gas-phase dissociative ionization e⁻ + Cr(acac)3 → Cr(acac)2⁺ + acac + 2 e⁻, acac: acetylacetonato; PBE0-D3(BJ)//ωB97X-D3(BJ) (remark: not checked against measurements); thermochemical threshold Eth(0 K) 9.62 eV